Simulation summary

NiAl (space group Pm-3m), randomly placed S atoms on Al sites, 11.8 per 100 lattice sites, or 24% of the Al sites | PBEsol (remark: the lattice partly rebuilt itself on relaxing; not fully relaxed) | typical S–S NN distance 3.16 angstrom | typical nearest-neighbor distance from S to Al 2.51 angstrom | typical nearest-neighbor distance from S to Ni 2.20 angstrom | typical Al–Al NN distance 2.76 angstrom | typical nearest-neighbor distance from Al to Ni 2.41 angstrom | typical Ni–Ni NN distance 2.66 angstrom